When a free-standing wire, 0.44 nm across and running along [110], of tetragonal Os-Al compound Os2Al3 (space group No. 139) (5 atoms per unit cell, composition Al3Os2) is calculated with PBEsol on rescaled r2SCAN geometries (remark: not checked against measurements; partly reconstructed from the ideal cut), the excess energy over the bulk crystal (0 K) is 2.035 eV/atom and the excess energy per nominal surface area (0 K) is 2.66 J/m².

We ran r2SCAN on a free-standing 1.1 nm thick (100) film of TaN (space group Fm-3m) (5 atomic layers) (remark: not checked against measurements) and found that its excess energy over the bulk crystal (0 K) is 0.132 eV/atom and its excess energy per nominal surface area (0 K) is 1.10 J/m².

When a free-standing wire, 0.47 nm across and running along [100], of tetragonal Ru-Al compound Ru2Al3 (space group No. 139) (4 atoms per unit cell, composition Al2Ru2) is calculated with PBEsol on rescaled r2SCAN geometries (remark: not checked against measurements), the excess energy over the bulk crystal (0 K, surplus atoms referred to Ru metal) is 1.970 eV/atom and the excess energy per nominal surface area (0 K, surplus atoms referred to Ru metal) is 2.77 J/m².

When a free-standing wire, 0.97 nm across and running along [2-1-10], of hexagonal rhenium (space group No. 194) (14 atoms per unit cell) is calculated with RPBE on rescaled r2SCAN geometries (remark: not checked against measurements), the excess energy over the bulk crystal (0 K) is 1.160 eV/atom and the excess energy per nominal surface area (0 K) is 3.03 J/m².

We ran r2SCAN on a freestanding 0.55-nm-thick (001)-oriented thin film of orthorhombic zirconium disilicide (space group No. 63) (thickness of 3 atomic planes) (remark: not checked against measurements) and found that its excess energy over the bulk crystal (0 K) is 0.646 eV/atom and its excess energy per nominal surface area (0 K) is 1.70 J/m².

We ran RPBE on rescaled r2SCAN geometries on a free-standing wire, 0.62 nm across and running along [100], of tetragonal zirconium trialuminide (space group No. 139) (D023, Al5Zr2 per 7-atom repeat) (remark: not checked against measurements) and found that its excess energy over the bulk crystal (0 K, surplus atoms referred to Zr metal) is 1.263 eV/atom and its excess energy per nominal surface area (0 K, surplus atoms referred to Zr metal) is 1.78 J/m².

When a free-standing 2.43 nm thick (010) film of HfSi2 (space group Cmcm) (16 atomic layers, both faces Si-terminated and cut 2.10 Å above the next Hf layer) is calculated with RPBE on rescaled r2SCAN geometries (remark: not checked against measurements), the excess energy over the bulk crystal (0 K, surplus atoms referred to diamond Si) is 0.137 eV/atom and the excess energy per nominal surface area (0 K, surplus atoms referred to diamond Si) is 1.61 J/m².

When a freestanding 1.73-nm-thick (100)-oriented thin film of tetragonal niobium arsenide (space group No. 109) (thickness of 10 atomic planes) is calculated with PBEsol on rescaled r2SCAN geometries (remark: not checked against measurements), the excess energy over the bulk crystal (0 K) is 0.318 eV/atom and the excess energy per nominal surface area (0 K) is 2.53 J/m².